Formula & Case & Theory & Remark & Result \\
\hline
reaction SiH$_{2}$Cl$_{2}$* → SiH$_{2}$Cl* + Cl* on Si-terminated TaSi$_{2}$(10$\bar{1}$2) precovered with 9.2 Cl per nm² & simulation cell of 1.53 nm² in the surface plane & harmonic transition-state theory on optB88-vdW//rev-vdW-DF2 & the same calculation in rev-vdW-DF2 missed its lab check on clean surfaces' barriers; the layer has a lower arrangement that the search missed; the surface itself rearranges; counts from the reactant's rearranged layer; the top may be too high, as its layer is in a higher form than the reactant's; may include a further rebuilding of the surface; the layer is metastable; only an estimate, as no saddle converged & log10 of the probability of reaction per impinging gas molecule at 300 °C, provided the layer does not block it -28.5 \\
reaction Rh(CH2CHCHCH2)(Cp)* → Rh(CH2CHCHCH2)* + (Cp)* on Rh(111) precovered with 7.6 CO per nm² & simulation cell of 1.57 nm² in the surface plane & harmonic transition-state theory on RPBE//rev-vdW-DF2 & may be too fast, as any rise to the separated fragments isn't counted & log10 of the probability of reaction per impinging gas molecule at 300 °C, provided the layer does not block it -16.8 \\
the reaction Ir(MeCp)(chd)* → Ir(MeCp)* + chd* on Ir(211) precovered with 5.5 H per nm² & 1.82 nm² cell, chd: 1,3-cyclohexadiene & harmonic transition-state theory on RPBE//rev-vdW-DF2 & may be too fast, as any rise to the separated fragments isn't counted & log10 of the probability of reaction per impinging gas molecule at 300 °C, provided the layer does not block it -7.9 \\
reaction NiCp2* → Ni(cyclo[CCHCHCHCH])(Cp)* + H* on Ni/Si-terminated NiSi(111) precovered with 3.9 I per nm² & simulation cell of 1.54 nm² in the surface plane & harmonic transition-state theory on optB88-vdW//rev-vdW-DF2 & the same calculation in rev-vdW-DF2 missed its lab check on clean surfaces' barriers; any barrier to entering the layer is left out; may be too fast, as any rise to the separated fragments isn't counted & log10 of the probability of reaction per impinging gas molecule at 300 °C, provided the layer does not block it -0.3 \\
Zn(C$_{2}$H$_{5}$)$_{2}$* → Zn(C$_{2}$H$_{5}$)* + C$_{2}$H$_{5}$* on the Mo(110) surface with 2.3 (Cp) nm⁻² preadsorbed & simulation cell of 1.75 nm² in the surface plane & harmonic transition-state theory on RPBE//rev-vdW-DF2 & no saddle was found on the path; may be too fast, as any rise to the separated fragments isn't counted & log10 of the probability of reaction per impinging gas molecule at 300 °C, provided the layer does not block it -7.7 \\
the reaction CH3CH(CH3)OH* → CH3CH(CH3)O* + H* on Ru(0001) precovered with 1.9 (Cp) per nm² & 1.59 nm² cell & harmonic transition-state theory on r²SCAN+rVV10//rev-vdW-DF2 & the same calculation in rev-vdW-DF2 missed its lab check on clean surfaces' barriers; any barrier to entering the layer is left out; may be too fast, as any rise to the separated fragments isn't counted & log10 of the probability of reaction per impinging gas molecule at 300 °C, provided the layer does not block it -0.3 \\
reaction Cu(hfac)(vtms)* → Cu(CF3C(O)CC(CF3)O)(vtms)* + H* on Al-terminated θ-CuAl2(001) precovered with 15.9 Al per nm² & 1.83 nm² cell, hfac: hexafluoroacetylacetonate, vtms: vinyltrimethylsilane, SiC5H12 & harmonic transition-state theory on rev-vdW-DF2 & this method missed its lab check on clean surfaces' barriers; the barrier may be far too high, as the path may not begin at the reactant's lowest pose; may be too fast, as any rise to the separated fragments isn't counted & log10 of the reaction probability per incident gas molecule at 300 °C -0.1 \\
the reaction RuCl4* → RuCl3* + Cl* on Ru/Si-terminated CsCl-type RuSi(110) precovered with 16.5 Ru per nm² & 0.97 nm² cell & harmonic transition-state theory on rev-vdW-DF2 & this method missed its lab check on clean surfaces' barriers; the program warned about an electronic state; may be too fast, as any rise to the separated fragments isn't counted & log10 of the reaction probability per incident gas molecule at 300 °C 0.0 \\
reaction Ni(CH2CHCH2)(Cp)* → Ni(Cp)* + CH2CHCH2* on Ni-terminated δ-Ni2Si(100) (axes b < a < c) precovered with 7.6 H per nm² & simulation cell of 1.05 nm² in the surface plane & harmonic transition-state theory on rev-vdW-DF2 & this method missed its lab check on clean surfaces' barriers; the layer rearranges into a higher form than its reference, and a lower one may exist; close to its periodic image, so may depend on the cell's size; a lower path may have been missed; only an estimate, as no saddle converged; may be too fast, as any rise to the separated fragments isn't counted & log10 of the probability of reaction per impinging gas molecule at 300 °C, provided the layer does not block it 0.0 \\
decomposition of SiH$_{3}$Cl* to SiH$_{2}$Cl* + H* over silicon-terminated tetragonal MoSi$_{2}$(112) with preadsorbed fluorine (16.9 atoms/nm²) & simulation cell of 1.24 nm² in the surface plane & harmonic transition-state theory on rev-vdW-DF2 & this method missed its lab check on clean surfaces' barriers; the layer has a lower arrangement that the search missed; the surface itself rearranges; the layer rearranges into a higher form than its reference, and a lower one may exist; may include a further rebuilding of the surface & log10 of the probability of reaction per impinging gas molecule at 300 °C, provided the layer does not block it -17.2 \\
cleavage of AlCl3* into AlCl2* and Cl* on Al3Sc(111) with Al/Sc termination and 3.0 preadsorbed Cp per nm² & 2.03 nm² cell & harmonic transition-state theory on optB88-vdW//rev-vdW-DF2 & the same calculation in rev-vdW-DF2 missed its lab check on clean surfaces' barriers; the saddle has no imaginary mode on a rigid slab; the surface itself rearranges; may include a further rebuilding of the surface; may be too fast, as any rise to the separated fragments isn't counted & log10 of the probability of reaction per impinging gas molecule at 300 °C, provided the layer does not block it 0.0 \\
dissociation of adsorbed SiH$_{2}$I$_{2}$ into adsorbed SiH$_{2}$I and adsorbed I on the Si-terminated (011) surface of IrSi (b < a < c setting) precovered with 8.9 Cl per nm² & simulation cell of 1.57 nm² in the surface plane & harmonic transition-state theory on rev-vdW-DF2 & this method missed its lab check on clean surfaces' barriers; any barrier to entering the layer is left out; DFT didn't follow the whole path & log10 of the probability of reaction per impinging gas molecule at 300 °C, provided the layer does not block it -7.3 \\
the reaction SiH2Cl2* → SiHCl2* + H* on Si-terminated tetragonal WSi2(112) precovered with 9.6 CO per nm² & 1.24 nm² cell & harmonic transition-state theory on r²SCAN+rVV10//rev-vdW-DF2 & the same calculation in rev-vdW-DF2 missed its lab check on clean surfaces' barriers; the layer has a lower arrangement that the search missed; the surface itself rearranges; counts from the reactant's rearranged layer; the top may be too high, as its layer is in a higher form than the reactant's; the search may have missed a lower arrangement of the layer; may include a further rebuilding of the surface; the layer is metastable; only an estimate, as no saddle converged & log10 of the probability of reaction per impinging gas molecule at 300 °C, provided the layer does not block it -16.7 \\
decomposition of AlH(CH$_{3}$)$_{2}$* to AlH(CH$_{3}$)* + CH$_{3}$* on CH$_{3}$-covered Al/Ni-terminated NiAl(110) at 7.5 CH$_{3}$/nm² & simulation cell of 0.94 nm² in the surface plane & harmonic transition-state theory on RPBE//rev-vdW-DF2 & the barrier may be far too high, as the path may not begin at the reactant's lowest pose; counts from the reactant's rearranged layer; the top may be too high, as its layer is in a higher form than the reactant's & log10 of the probability of reaction per impinging gas molecule at 300 °C, provided the layer does not block it -17.4 \\
the reaction SiH2I2* → SiH2I* + I* on Si-terminated Mo3Si(110) precovered with 7.4 Br per nm² & 1.35 nm² cell & harmonic transition-state theory on rev-vdW-DF2 & this method missed its lab check on clean surfaces' barriers; the layer rearranges into a higher form than its reference, and a lower one may exist; any barrier to entering the layer is left out & log10 of the probability of reaction per impinging gas molecule at 300 °C, provided the layer does not block it -15.7 \\
reaction TiCpCl3* → Ti(cyclo[CCHCHCHCH])Cl3* + H* on Al-terminated γ-TiAl(110) precovered with 7.3 CH3 per nm² & simulation cell of 1.37 nm² in the surface plane & harmonic transition-state theory on rev-vdW-DF2 & this method missed its lab check on clean surfaces' barriers; the barrier may be too high, as the path starts above the reactants' lowest state; the surface itself rearranges; counts from the reactant's rearranged layer; the top may be too high, as its layer is in a higher form than the reactant's; a lower path, on which other bonds change too, may exist; may be too fast, as any rise to the separated fragments isn't counted & log10 of the probability of reaction per impinging gas molecule at 300 °C, provided the layer does not block it -19.0 \\